Computed values

crystal  system  method  Be(2s) character of the attached electron's orbital at the anion's equilibrium geometry [%]  C(2s) character of the attached electron's orbital at the anion's equilibrium geometry [%]  C(2p) character of the attached electron's orbital at the anion's equilibrium geometry [%]  fraction of the relaxed anion's excess-electron orbital outside the occupied free-atom shells [%]  root-mean-square orbital radius r_rms of the excess electron (relaxed anion) [Å]
gaseous BeMe  name: methylberyllium  ωB97M-V//ωB97X-D3(BJ)  64  6  6  24  2.4